Simulation summary

TiTa2Al2 [#127] was studied in r²SCAN, where its real part of the dielectric constant at a wavelength of 633 nm equals 4.9 and its imaginary part of the dielectric constant at a wavelength of 633 nm equals 16.